DFT results

compound, system, method, remark, thermochemical threshold at 0 K [eV]
the gas-phase dissociative electron attachment e⁻ + GeH3(SiH3) → GeH3 + SiH3⁻, -, B2GP-PLYP-D3(BJ)//ωB97X-D3(BJ), not checked against measurements, 1.87
gas-phase dissociative ionization e⁻ + Sn(NEtMe)2 → Sn(NEtMe)⁺ + NEtMe + 2 e⁻, -, PBE0-D3(BJ)//ωB97X-D3(BJ), not checked against measurements, 8.53
the gas-phase ion-pair formation e⁻ + MoCp2 → MoCp⁺ + Cp⁻ + e⁻, -, ωB97M-V//ωB97X-D3(BJ), not checked against measurements, 9.40
gas-phase dissociative electron attachment e⁻ + MeNH2 → CH3⁻ + NH2, parent molecule: methylamine, CCSD(T)//ωB97X-D3(BJ), not checked against measurements, 3.47
the gas-phase dissociative ionization e⁻ + HfF4(NCMe) → HfF3(NCMe)⁺ + F + 2 e⁻, NCMe: acetonitrile, B2GP-PLYP-D3(BJ)//ωB97X-D3(BJ), not checked against measurements, 12.39
gas-phase dissociative ionization e⁻ + GaMe(OH2) → GaMe + H2O⁺ + 2 e⁻, -, B2GP-PLYP-D3(BJ)//ωB97X-D3(BJ), not checked against measurements, 12.68
gas-phase dissociative ionization e⁻ + Mg(NH2)(OtBu) → Mg(OtBu) + NH2⁺ + 2 e⁻, -, PBE0-D3(BJ)//ωB97X-D3(BJ), not checked against measurements, 14.43
gas-phase dissociative electron attachment e⁻ + nHexNH2 → CH3CH2CH2CH2CH2CHNH2⁻ + H, parent molecule: hexylamine, PBE0-D3(BJ)//ωB97X-D3(BJ), not checked against measurements, 4.12
the gas-phase dissociative ionization e⁻ + AlMe2(PH3) → AlMe2 + PH3⁺ + 2 e⁻, -, PBE0-D3(BJ)//ωB97X-D3(BJ), not checked against measurements, 10.22
the gas-phase dissociative ionization e⁻ + GeH2(py) → GeH2 + pyridine⁺ + 2 e⁻, py: pyridine, ωB97M-V//ωB97X-D3(BJ), not checked against measurements, 10.14
gas-phase dissociative electron attachment e⁻ + TeMeCl → TeMe⁻ + Cl, -, r2SCAN-D4//ωB97X-D3(BJ), not checked against measurements, 1.02
gas-phase dissociative ionization e⁻ + InH2(NHtBu) → InH2⁺ + NHtBu + 2 e⁻, -, ωB97M-V//ωB97X-D3(BJ), not checked against measurements, 9.69
gas-phase dissociative electron attachment e⁻ + Si(tBu)F2 → Si(tBu)F⁻ + F, -, B2GP-PLYP-D3(BJ)//ωB97X-D3(BJ), not checked against measurements, 4.72
the gas-phase ion-pair formation e⁻ + TiCl3(NHtBu) → TiCl3⁻ + NHtBu⁺ (rearranged) + e⁻, -, PBE0-D3(BJ)//ωB97X-D3(BJ), not checked against measurements, 6.16
the gas-phase dissociative ionization e⁻ + AlCl(OSiMe3) → AlCl⁺ + OSiMe3 + 2 e⁻, -, CCSD(T)//ωB97X-D3(BJ), not checked against measurements, 12.99
the gas-phase dissociative ionization e⁻ + AgCl → Ag + Cl⁺ + 2 e⁻, -, r2SCAN-D4//ωB97X-D3(BJ), not checked against measurements, 16.21